Computed values

When the reactant complex of the gas-phase protolysis Ni(dmap)2 + N2H4 → Ni(NH2NH)(dmap) + Hdmap (singlet; Hdmap: 1-dimethylamino-2-propanol, dmap: 1-dimethylamino-2-propoxide) is calculated with ωB97X-D3(BJ), the scissile Ni–O bond distance is 1.85 Å, the Mayer bond order of the Ni–O bond broken in the reaction is 1.13, the scissile H–N bond distance is 1.02 Å, the Mayer bond order of the H–N bond broken in the reaction is 0.97, the distance between the Ni and N atoms that become bonded in the reaction is 3.50 Å and the Ni-N Mayer bond order (bond formed by the reaction) is 0.00.